Calculated properties

MgMn2Pd5 (I4/mmm, No. 139)
functional: r2SCAN+rVV10
DOS within ~0.4 eV of EF: 0.313 states/eV per atom
largest on-site spin moment: 4.196 Bohr magnetons

ScRhCoIn (F-43m, No. 216), neutral scandium monovacancy (V(Sc)), periodic cell with 32 atoms
functional: r²SCAN
DOS within ~0.4 eV of EF: 0.454 states/eV per atom

BaAgGa3 (I4mm)
functional: rev-vdW-DF2
DOS within ~0.4 eV of EF: 0.449 states/eV per atom

HfZn3Ga3 (R-3m, No. 166)
functional: vdW-DF3-opt2
DOS within ~0.4 eV of EF: 0.293 states/eV per atom